Computed values

At the r2SCAN level, a neutral Cu vacancy in Sc2CuAl [P4/mmm] (32-atom cell, from the pure elements) shows a formation energy of 1.2 eV.